DFT results

Crystal & Symmetry & System & Functional & Work function [eV] \\
\hline
Ta3Ge & Pnma & (110) surface & DFT (r2SCAN) & 4.6 \\
Re$_{2}$C & P6$_{3}$/mmc & (0001) slab & DFT (r2SCAN) & 5.9 \\
NbW2 & I4/mmm & (114) surface & DFT (r2SCAN) & 3.9 \\
HgCd$_{2}$ & P6$_{3}$/mmc & (20$\bar{2}$3) slab & r2SCAN+rVV10 & 4.1 \\
Sc$_{2}$MoTc$_{3}$ & P6$_{3}$/mmc & (10$\bar{1}$2) slab & DFT (r2SCAN) & 3.7 \\
cubic SrVO3 & Pm-3m & (110) surface & DFT (r2SCAN) & 4.1 \\
TaFe$_{2}$Ru$_{9}$Ga$_{2}$Al$_{4}$ & P$\bar{1}$ & (111) slab & DFT (r2SCAN) & 4.5 \\
Hf$_{4}$CN$_{3}$ & R$\bar{3}$m & (01$\bar{1}$8) slab & DFT (r2SCAN) & 2.3 \\
HgCd3 & Pm-3m & (111) surface & DFT (r2SCAN) & 4.0 \\
Ti$_{4}$SiN$_{3}$ & R$\bar{3}$m & (10$\bar{1}$4) slab & DFT (r2SCAN) & 3.2 \\
Sc$_{6}$In$_{2}$O & Fm$\bar{3}$m & (111) slab & DFT (r2SCAN) & 3.8 \\
CuFe4AlS8 & P-4 & (100) surface & DFT (r2SCAN) & 6.4 \\
Ca$_{2}$MgPd$_{3}$ & R$\bar{3}$m & (20$\bar{2}$5) slab & DFT (r2SCAN) & 3.1 \\
SrAlSi & P$\bar{6}$m2 & (11$\bar{2}$2) slab & DFT (r2SCAN) & 3.5 \\